Simulation summary

- the gas-phase protolysis VCl4 + CH3CH(CH3)OH → V(CH3CH(CH3)O)Cl3 + HCl: ωB97M-V//ωB97X-D3(BJ) Eckart tunnelling correction κ for the highest-energy TS at 100 °C 1.6, Eckart tunnelling correction κ for the highest-energy TS at 200 °C 1.3, Eckart tunnelling correction κ for the highest-energy TS at 300 °C 1.2, Eckart tunnelling correction κ for the highest-energy TS at 400 °C 1.2
- F-covered bixbyite In2O3(111) with 3.4 F atoms per nm², ligand transfer F* + GaCl3 → Cl* + GaFCl2, which hands Cl to a top In atom (originally bonded to 3 O and 3 F), 1.78 nm² supercell: r2SCAN+rVV10 r(Cl-In) at the TS, bond formed 4.11 angstrom, r(Ga-F) at the TS, bond formed 1.93 angstrom, Ga-Cl separation at the saddle point (bond broken in the reaction) 2.37 angstrom, lower bound for the TS imaginary mode (magnitude) 31 cm-1
- bare Ga2O3(010) in its β phase, ordered monolayer of the sulfonic acid C6H6O3S (R-SO3H → RSO3* + H*, R = phenyl, H* on a surface anion), molecular coverage 1.46 nm⁻², 1 per periodic cell: optB88-vdW on rev-vdW-DF2 geometries (remark: not checked against measurements; the uncoated surface has a lower, rebuilt form) grafting energy per molecule from the vapour onto the ungrafted surface (favourable when negative) -3.95 eV
- CH3CH(CH2)CH3/θ-CuAl2(001) (Al termination, N precoverage 8.2 nm⁻²), supercell area of 1.46 nm²: optB88-vdW//rev-vdW-DF2 (remark: the same calculation in rev-vdW-DF2 missed its lab check on clean surfaces; the surface itself rearranges; the layer rearranges into a higher form than its reference, and a lower one may exist; the layer has a lower arrangement that the search missed; the search may have missed a lower arrangement of the layer; may include a further rebuilding of the surface) reaction energy of formation from gaseous CH4 and gaseous H2 1.74 eV, change in adsorption energy relative to the clean surface (positive = weaker binding) -0.13 eV